Calculated properties

Ti2Rh [I4/mmm] / r²SCAN / percent change of axes for 1 percent of volume (a): 0.29 / percent change of axes for 1 percent of volume (c): 0.41